Q: What does revPBE give for the (100) surface of BaSrTiO4 (I4mm) (9.8 Å film) (remark: doubtful: it includes the strain energy of another functional's geometry)?
A: The surface energy is 0.72 J/m².

Task: estimate the r2SCAN+D3(BJ) result for the (010) surface of C54 TiSi2 (Fddd) (10.2 Å film).
Answer: surface energy 2.42 J/m²

Q: What does revPBE give for the (100) surface of PdNiSi2 (Pmn21, #31) (10.2 Å thick film) (remark: doubtful: it includes the strain energy of another functional's geometry)?
A: The surface energy is 1.55 J/m².

Task: estimate the PBEsol result for the (101) surface of LaMn2Si2 (I4/mmm, #139) (11.1 Å thick film).
Answer: surface energy 1.97 J/m²

Task: estimate the PET-OMat-S (machine-learned potential) result for the (11-20) surface of PtSeTe (P3m1, #156) (5.9 Å thick film).
Answer: surface energy 0.66 J/m²

Task: estimate the PBE result for the (110) surface of rutile-type IrO2 (9.6 Å thick film).
Answer: surface energy 1.46 J/m²

Task: estimate the PBE+D4 result for the (001) surface of NaCl-type LaSe (12.2 Å thick film) (remark: doubtful: it includes the strain energy of another functional's geometry).
Answer: surface energy 0.70 J/m²

Task: estimate the PBEsol result for the (11-20) surface of norsethite BaMgC2O6 (R-3m, #166) (10.1 Å thick film).
Answer: surface energy 0.82 J/m²

Q: What does PBE+D3 give for the (0001) surface of hexagonal La2O3 (6.0 Å thick film)?
A: The surface energy is 1.02 J/m².

Task: estimate the vdW-DF-C09 result for the (11-20) surface of MgZn4SSe4 (R3m, #160) (8.0 Å thick film) (remark: doubtful: it includes the strain energy of another functional's geometry).
Answer: surface energy 0.59 J/m²

Q: What does PBEsol give for the (110) surface of Heusler Ni2MnSn (6.3 Å thick film)?
A: The surface energy is 1.51 J/m².

Task: estimate the PBE result for the (100) surface of ZrCuSi2 (P4/nmm, #129) (7.4 Å thick film) (remark: doubtful: it includes the strain energy of another functional's geometry).
Answer: surface energy 1.90 J/m²